Simulation summary

Task: estimate the PBEsol result for ScV2N3 (Immm, No. 71).
Answer: atomic volume 9 Å3/atom

Q: What does LDA give for MgHg5Se4Te2 (P3m1, No. 156) (+1% biaxial strain parallel to (0001))?
A: The atomic volume is 30 Å3/atom.

Q: What does r2SCAN give for Al4InP3Se3 (Pmm2, No. 25)?
A: The atomic volume is 24 Å3/atom.

Task: estimate the vdW-DF-C09 result for W2S3Se (Pm).
Answer: atomic volume 18 Å3/atom

Task: estimate the PET-OMAD-S (machine-learned potential) result for SrSn4Se5 (Immm, No. 71).
Answer: atomic volume 27 Å3/atom

Task: estimate the PBEsol result for CaInVF6 (P312, No. 149).
Answer: atomic volume 17 Å3/atom

Q: What does PBEsol give for ε-Co3N (-2.25% biaxial strain parallel to (11-20))?
A: The atomic volume is 9 Å3/atom.

Q: What does PET-MAD-S 1.6+D3(BJ) (machine-learned potential) give for ordered Mg0.5Cd0.5S0.5Se0.5 (P3m1, No. 156) (+2% biaxial strain parallel to (0001))?
A: The atomic volume is 26 Å3/atom.

Task: estimate the r²SCAN+D3(BJ) result for Bi4Sb2Se3 (P-3m1, No. 164).
Answer: atomic volume 30 Å3/atom

Task: estimate the r2SCAN result for Mg4Zn3Ga (P4/mmm, No. 123).
Answer: atomic volume 18 Å3/atom

Task: estimate the HSE06 result for Ca3Cd6BiSb2 (C2/m, No. 12).
Answer: atomic volume 26 Å3/atom

Task: estimate the optB86b-vdW result for SrAgGaGe2 (I-4m2, No. 119).
Answer: atomic volume 22 Å3/atom

Task: estimate the PET-OMAD-S (machine-learned potential) result for HfNb2AlC4 (Pmmm, No. 47).
Answer: atomic volume 11 Å3/atom

Task: estimate the optB88-vdW result for YFeSi (P4/nmm).
Answer: atomic volume 18 Å3/atom

Task: estimate the rVV10 result for HfZrTiTe6 (P312, No. 149).
Answer: atomic volume 30 Å3/atom

Task: estimate the PBEsol result for CsKZrF6 (P312).
Answer: atomic volume 23 Å3/atom

Task: estimate the r2SCAN result for CaPtSiGe2 (I4mm, No. 107) (-1.2% biaxial strain parallel to (110)).
Answer: atomic volume 19 Å3/atom

Task: estimate the PET-OMAD-S (machine-learned potential) result for YRhTe (F-43m, No. 216).
Answer: atomic volume 22 Å3/atom

Task: estimate the r2SCAN result for HfCoNiSi3 (R3m) (at 2 GPa).
Answer: atomic volume 14 Å3/atom

Q: What does LAK give for CaLaS2 (P4/mmm, No. 123)?
A: The atomic volume is 25 Å3/atom.

Q: What does BLYP give for MgInAlSe4 (I-4)?
A: The atomic volume is 30 Å3/atom.

Q: What does PBEsol give for TiVSn2O8 (Immm, No. 71)?
A: The atomic volume is 11 Å3/atom.

Q: What does PBEsol give for PtNiGeSi (Pmm2, No. 25) (under 5 GPa)?
A: The atomic volume is 13 Å3/atom.

Q: What does r2SCAN give for Cd3Zn3S2Se4 (Cm)?
A: The atomic volume is 25 Å3/atom.